Ag2ZnSnS4 [I-42m], Pd substituting for Sn, 1 in 4 | SOGGA11 (remark: doubtful) | total magnetic moment per cell 0.319 μB | max. atomic spin moment m_s 0.030 μB
cubic double perovskite strontium aluminum niobate, Se on the Al site (Se_{Al}), 1 out of 4 | optB88-vdW (remark: doubtful) | total magnetic moment per cell 0.261 μB | max. atomic spin moment m_s 0.079 μB
MgB2S4 [I4/m], neutral Mg vacancy defect (Vac_{Mg}), 56-site supercell | DFT-r2SCAN (remark: doubtful: the moment doesn't fit the electron count, so bands are partly filled on this k-mesh) | total magnetic moment per cell 0.500 μB | max. atomic spin moment m_s 0.055 μB
AlGaCu2O4 [Pmma], neutral Cu-on-Ga antisite (Cu_{Ga}), 32-site supercell | DFT-PBEsol (remark: doubtful: the moment doesn't fit the electron count, so bands are partly filled on this k-mesh) | total magnetic moment per cell 1.827 μB | max. atomic spin moment m_s 0.765 μB
GaYN2 [P3m1], Sr on the Y site (Sr_{Y}), 1 out of 9 | DFT-r2SCAN | total magnetic moment per cell 1 μB | max. atomic spin moment m_s 0.568 μB
beta-selenium(IV) oxide, Ag on the Se site (Ag_{Se}) (site 2 of 2), 1 out of 8 | DFT-PBEsol | total magnetic moment per cell 1 μB | max. atomic spin moment m_s 0.417 μB
CsRbCa2Bi2 [P4mm], neutral Bi vacancy (site 1 of 2), 24-atom cell | RS-DDH | total magnetic moment per cell 1 μB | max. atomic spin moment m_s 0.051 μB
magnesium metasilicate post-perovskite [Cmcm], Nb on the Mg site (Nb_{Mg}), 1 out of 12 | N12 | total magnetic moment per cell 1 μB | max. atomic spin moment m_s 0.703 μB
tetragonal silver thiogallate, Bi on the Ag site (Bi_{Ag}), 25% Bi doping | DFT-PBEsol (remark: doubtful) | total magnetic moment per cell 0.298 μB | max. atomic spin moment m_s 0.080 μB
AlFeCo2 [Fm-3m], Ge on the Al site (Ge_{Al}), 1 out of 8 | DFT-PBEsol | total magnetic moment per cell 40.35 μB | max. atomic spin moment m_s 2.761 μB
YK3Cl6 [R-3], neutral Cl interstitial (Cl_{i}), 30-site supercell | DFT-PBEsol | total magnetic moment per cell 1 μB | max. atomic spin moment m_s 0.384 μB
disodium hexafluorozirconate [P-31m], neutral Na vacancy defect (Vac_{Na}), 27-site supercell | DFT-r2SCAN | total magnetic moment per cell 1 μB | max. atomic spin moment m_s 0.168 μB
CoZr6Cl15 [Im-3m], neutral Cl vacancy defect (Vac_{Cl}) (site 1 of 2), 44-site supercell | optB88-vdW | total magnetic moment per cell 0.963 μB | max. atomic spin moment m_s 0.360 μB
Ba2OFAt [C2/m], neutral Ba vacancy defect (Vac_{Ba}) (3-fold site), 30-site supercell | DFT-PBEsol (remark: doubtful: the moment doesn't fit the electron count, so bands are partly filled on this k-mesh) | total magnetic moment per cell 1.518 μB | max. atomic spin moment m_s 0.369 μB
Rb2H2SeO2Cl4 [Cmc21], N substituting for O (3-fold site), 1 in 8 | r2SCAN+D3(BJ)-ATM | total magnetic moment per cell 0.997 μB
Pd3VTe8 [C2/m], Br on the Te site (Br_{Te}) (site 1 of 3), 1 out of 24 | HISS (remark: not the ground state) | total magnetic moment per cell 7.951 μB | max. atomic spin moment m_s 2.566 μB
cesium nickel trifluoride [R3m], Sb on the Ni site (Sb_{Ni}) (site 1 of 2), 1 out of 6 | mBEEF (remark: doubtful: the moment doesn't fit the electron count, so bands are partly filled on this k-mesh) | total magnetic moment per cell 1.998 μB | max. atomic spin moment m_s 1.737 μB
RhNa2F6 [P-31m], neutral interstitial H atom (H_{i}), 27-site supercell | DFT (LDA) | total magnetic moment per cell 2 μB | max. atomic spin moment m_s 0.576 μB
molybdenum triiodide [Pmmn], Se on the I site (Se_{I}) (site 2 of 4), 1 out of 24 | rVV10 | total magnetic moment per cell 1 μB
Al4P3As [P-4m2], Si on the Al site (Si_{Al}) (next to 4 P), 1 out of 16 | DFT-HSE06 (remark: doubtful) | total magnetic moment per cell 0.000 μB | max. atomic spin moment m_s 0.000 μB
AlGa7AsSb7 [R3m], neutral Al-on-Sb antisite (Al_{Sb}) (site 7 of 7), 48-site supercell | DFT-HSE06 (remark: doubtful) | total magnetic moment per cell 0.500 μB | max. atomic spin moment m_s 0.040 μB
β-B3Si, Fe on the B site (Fe_{B}) (site 2 of 4), 1 out of 48 | DFT-PBEsol (remark: doubtful: the cell isn't fully relaxed) | total magnetic moment per cell 1 μB | max. atomic spin moment m_s 0.609 μB
Zn2HgS2Se [P3m1], Tl on the Hg site (Tl_{Hg}), 1 out of 4 | RS-DDH (remark: doubtful) | total magnetic moment per cell 0.500 μB | max. atomic spin moment m_s 0.124 μB
Al2GaSc3N6 [P-3m1], neutral Sc vacancy defect (Vac_{Sc}) (site 1 of 2), 48-site supercell | DFT-r2SCAN (remark: doubtful: the moment doesn't fit the electron count, so bands are partly filled on this k-mesh) | total magnetic moment per cell 2.492 μB | max. atomic spin moment m_s 0.313 μB
ThNAt [P4/nmm], C on the N site (C_{N}), 1 out of 8 | r2SCAN+rVV10 | total magnetic moment per cell 1 μB | max. atomic spin moment m_s 0.524 μB
Ni2LaO4 [C2/c], K on the La site (K_{La}), 1 out of 4 | DFT-r2SCAN | total magnetic moment per cell 6 μB | max. atomic spin moment m_s 0.722 μB
EuHBr [P4/nmm], Na substituting for Eu, 12.5% Na | DFT-PBEsol | total magnetic moment per cell 48 μB | max. atomic spin moment m_s 6.654 μB
ZnMgO2 [Pmm2], Ag on the Zn site (Ag_{Zn}) (site 2 of 3), 1 out of 8 | DFT-PBEsol | total magnetic moment per cell 1 μB | max. atomic spin moment m_s 0.278 μB
VPt2S6 [P-3m1], Cr substituting for V, 1 in 4 | DFT-HSE06 | total magnetic moment per cell 5.267 μB | max. atomic spin moment m_s 3.077 μB | density of states within about 0.4 eV of the Fermi energy 0.115 states/eV per atom | spin polarization around the Fermi energy 32.65 %
BaNiO2 [Cmcm], Si substituting for Ni, 1 in 8 | BEEF-vdW | total magnetic moment per cell 2 μB | max. atomic spin moment m_s 0.820 μB
Li2BaNb2O7 [I4/mmm], neutral Nb interstitial, 24-atom cell | DFT-HSE06 (remark: doubtful) | total magnetic moment per cell 0.000 μB | max. atomic spin moment m_s 0.001 μB
thortveitite-type scandium disilicate, Mn on the Si site (Mn_{Si}), 1 out of 6 | WC | total magnetic moment per cell 3 μB | max. atomic spin moment m_s 2.476 μB